hexagonal Si2CGe (11-20) (P63mc, hexagonal), t_film = 5.1 Å by optB88-vdW → work function φ 4.79 eV
GaSb (gallium antimonide), (110) slab, t_film = 4.4 Å by HSE06 hybrid DFT → electron affinity (EA) 3.61 eV [measured: electron affinity 4.06 eV (single crystal, (110) face, photoelectric threshold minus gap)]